First-principles data

Pt2Ag5H4 in I4/mmm, No. 139, (001) surface / r2SCAN+D4 / work function 4.50 eV